First-principles data

At the SOGGA level, rhombohedral GaLa₂Se [R3̄m] shows a formation enthalpy of -1.17 eV per atom.